| crystal | symmetry | case | functional | remark | result |
|---|---|---|---|---|---|
| RhRuSrP2 | No. 119 | K at the Sr position, site fraction 1/5 | r2SCAN+SOC | doubtful: it includes the strain energy of another functional's geometry | substitution energy 1.18 eV |
| Sc4BiAsSe2 | P2/m | neutral Se vacancy (site 2 of 2), 32-atom cell | r2SCAN+SOC | - | electronic density of states near the Fermi level (within about 0.4 eV) 0.492 states/eV per atom |
| CsK2Cl3 | Immm | - | PBEsol | - | G_Hill 8.24 GPa; Young's modulus (Voigt–Reuss–Hill average) 21.19 GPa; ν_H 0.286; aggregate compressional wave velocity V_P 3.269 km/s; speed of sound (shear waves, polycrystal) 1.790 km/s |
| (001)-oriented GaBa2Se surface | No. 63 | 9.1 Å thick film | PBEsol | - | γ_surf 0.62 J/m² |
| Rh2SrB2 | No. 70 | - | PBEsol | - | electronic density of states near the Fermi level (within about 0.2 eV) 0.199 states/eV per atom |
| (010)-oriented SnGeSi surface | No. 74 | 8.4 Å film with H-terminated surfaces | HSE06 | - | conduction band minimum below the vacuum level 3.51 eV |
| (100)-oriented AlCu2Pt surface | No. 119 | 3.7 Å thick film | PBEsol | - | work function Φ 4.68 eV |
| GeSiC3 | No. 8 | Sn at the C position (site 6 of 6), site fraction 1/18 | LDA | doubtful: it includes the strain energy of another functional's geometry | substitution energy 0.63 eV |
| Al3PAsSb | P1 | Ti substituting for Al (site 6 of 6), 1 in 24 | r²SCAN | - | total spin magnetic moment of the cell 1 μB; largest single-site spin moment (m_max) 0.848 μB |
| La8As5P | No. 82 | neutral As vacancy (site 2 of 2), 28-atom cell, chemical potentials of the pure elements | r²SCAN | - | E_f 4.30 eV |
| (110)-oriented AlWNbTi surface | No. 216 | 6.7 Å thick film | LDA | - | electronic density of states near the Fermi level (within about 0.2 eV) 0.834 states/eV per atom |
| FrCdP | P4/nmm | (100) surface, 9.0 Å film | BEEF-vdW | - | calculated min. direct gap 0.227 eV |